Simulation summary

crystal & space group & case & method & result & observed \\
\hline
orthorhombic Ca2TiSnO6 & Amm2 & - & DFT-PBE & density 4.078 g cm⁻³; average nearest-neighbour interatomic distance 2.009 Å; lattice constant a 3.776 Å; unit cell dimension b 7.638 Å; cell parameter along the c axis 9.677 Å; mean bond length between the Ca site and its 8 nearest neighbours 2.606 Å & - \\
orthorhombic GeC & Pnnm & - & DFT-PBEsol & density 5.750 g cm⁻³; average nearest-neighbour interatomic distance 1.771 Å; lattice constant a 5.335 Å; unit cell dimension b 5.688 Å; cell parameter along the c axis 3.222 Å; mean bond length between the Ge site and its 3 nearest neighbours 2.012 Å & - \\
orthorhombic NaPF4 & Cmcm & - & DFT-PBEsol & density 2.321 g cm⁻³; average nearest-neighbour interatomic distance 1.771 Å; lattice constant a 7.877 Å; unit cell dimension b 6.597 Å; cell parameter along the c axis 7.157 Å; mean bond length between the P site and its 4 nearest neighbours 1.694 Å & - \\
willemite-II Si3N4 & - & (001)-plane biaxial strain: +1% & DFT-PBEsol & density 3.430 g cm⁻³; average nearest-neighbour interatomic distance 1.752 Å; smallest first-neighbour distance of nitrogen 1.752 Å; longest center-to-vertex distance in the N coordination polyhedron 1.755 Å; relative change in the (001) interplanar spacing -1.079 % & unstrained Si3N4 (phase not stated): density 3.2 g/cm³ \\
tetragonal Li2LuCl5 & I4/m & - & DFT (LDA) & density 3.570 g cm⁻³; average nearest-neighbour interatomic distance 2.349 Å; lattice constant a 8.068 Å; cell parameter along the c axis 5.231 Å; mean bond length between the Lu site and its 6 nearest neighbours 2.561 Å & - \\
orthorhombic Pb7S2Se5 & Immm & - & DFT-PBE & density 7.761 g cm⁻³; average nearest-neighbour interatomic distance 3.053 Å; lattice constant a 4.352 Å; unit cell dimension b 6.160 Å; cell parameter along the c axis 30.48 Å; mean bond length between the Pb site and its 6 nearest neighbours 3.079 Å & - \\
rhombohedral BiSbS3 & R3m & - & r2SCAN+D3(BJ) & density 5.643 g cm⁻³; average nearest-neighbour interatomic distance 2.731 Å; lattice constant a 3.948 Å; cell parameter along the c axis 27.92 Å; d_avg (S site to first-shell neighbours) 2.808 Å & - \\
rhombohedral V2IrNiSi2 & R3m & - & DFT-PBEsol & density 7.875 g cm⁻³; average nearest-neighbour interatomic distance 2.368 Å; lattice constant a 3.937 Å; cell parameter along the c axis 19.27 Å; mean bond length between the Ir site and its 8 nearest neighbours 2.447 Å & - \\
LuAg2GaO4 & P-1 & P-1 order & DFT-PBE & density 7.732 g cm⁻³; average nearest-neighbour interatomic distance 2.076 Å; lattice constant a 6.462 Å; unit cell dimension b 6.530 Å; cell parameter along the c axis 8.513 Å & - \\
hexagonal WPb2 & P6_422 & - & DFT-PBE & density 14.66 g cm⁻³; average nearest-neighbour interatomic distance 2.989 Å; lattice constant a 5.552 Å; cell parameter along the c axis 7.617 Å; mean bond length between the Pb site and its 10 nearest neighbours 3.127 Å & - \\
cubic Li2AuAs & Fm-3m & - & DFT (LDA) & density 8.499 g cm⁻³; average nearest-neighbour interatomic distance 2.627 Å; lattice constant a 6.067 Å; mean bond length between the Au site and its 8 nearest neighbours 2.627 Å & - \\
tetragonal MnFePtCo & P4mm & - & DFT-PBEsol & density 11.95 g cm⁻³; average nearest-neighbour interatomic distance 2.496 Å; lattice constant a 2.832 Å; cell parameter along the c axis 6.324 Å; mean bond length between the Co site and its 12 nearest neighbours 2.580 Å & - \\
trigonal NiRu2Al3 & P-3m1 & - & DFT-PBE & density 7.255 g cm⁻³; average nearest-neighbour interatomic distance 2.542 Å; lattice constant a 4.199 Å; cell parameter along the c axis 5.122 Å; mean bond length between the Ru site and its 8 nearest neighbours 2.567 Å & - \\
AlPNAs & P-6m2 & - & PBE+D3(BJ) & density 3.763 g cm⁻³; average nearest-neighbour interatomic distance 2.164 Å; lattice constant a 3.748 Å; cell parameter along the c axis 5.328 Å; mean bond length between the P site and its 3 nearest neighbours 2.164 Å & - \\
tetragonal Al5P2As2Sb & I-4m2 & - & DFT (LDA) & density 3.435 g cm⁻³; average nearest-neighbour interatomic distance 2.427 Å; lattice constant a 4.004 Å; cell parameter along the c axis 28.25 Å; mean bond length between the Al site and its 4 nearest neighbours 2.452 Å & - \\
trigonal Ti4SeTe7 & P3m1 & - & rev-vdW-DF2 & density 6.043 g cm⁻³; average nearest-neighbour interatomic distance 2.753 Å; lattice constant a 3.709 Å; cell parameter along the c axis 26.84 Å; mean bond length between the Ti site and its 6 nearest neighbours 2.764 Å & - \\
cubic Heusler Ni2MnGa & - & (001)-plane biaxial strain: -0.5% & DFT-PBE & density 8.201 g cm⁻³; average nearest-neighbour interatomic distance 2.516 Å; smallest first-neighbour distance of gallium 2.516 Å; longest center-to-vertex distance in the Ga coordination polyhedron 2.516 Å; relative change in the (001) interplanar spacing 1.040 % & unstrained Ni2MnGa (Fm-3m): density 8.13 g/cm³ (single crystal) \\
monoclinic IrAl5 & C2/m & - & DFT-PBE & density 5.923 g cm⁻³; average nearest-neighbour interatomic distance 2.659 Å; lattice constant a 13.94 Å; unit cell dimension b 2.937 Å; cell parameter along the c axis 4.762 Å; β (conventional cell) 109.7 ° & - \\
tetragonal Li2ZnNb2O7 & I4/mmm & - & DFT-PBE & density 4.421 g cm⁻³; average nearest-neighbour interatomic distance 2.030 Å; lattice constant a 3.938 Å; cell parameter along the c axis 18.27 Å; mean bond length between the Zn site and its 12 nearest neighbours 2.706 Å & - \\
trigonal IrPd2NiSi2 & P3m1 & - & DFT-PBEsol & density 10.45 g cm⁻³; average nearest-neighbour interatomic distance 2.389 Å; lattice constant a 3.966 Å; cell parameter along the c axis 6.068 Å; mean bond length between the Ir site and its 11 nearest neighbours 2.708 Å & - \\
rhombohedral CoAg & R-3m & - & DFT-PBE & density 9.505 g cm⁻³; average nearest-neighbour interatomic distance 2.715 Å; lattice constant a 2.715 Å; cell parameter along the c axis 13.69 Å; minimum Ag–neighbor distance d_min 2.715 Å & - \\
InGa2P3 & P3m1 & - & DFT-PBEsol & density 4.408 g cm⁻³; average nearest-neighbour interatomic distance 2.395 Å; lattice constant a 3.932 Å; cell parameter along the c axis 19.54 Å; mean bond length between the P site and its 4 nearest neighbours 2.421 Å & - \\
rhombohedral Hf5CN4 & R-3m & - & DFT-PBE & density 13.46 g cm⁻³; average nearest-neighbour interatomic distance 2.268 Å; lattice constant a 3.227 Å; cell parameter along the c axis 39.41 Å; mean bond length between the Hf site and its 6 nearest neighbours 2.280 Å & - \\
InBi & R-3m & - & DFT-PBEsol & density 9.449 g cm⁻³; average nearest-neighbour interatomic distance 3.407 Å; lattice constant a 3.447 Å; cell parameter along the c axis 16.59 Å; minimum Bi–neighbor distance d_min 3.407 Å & - \\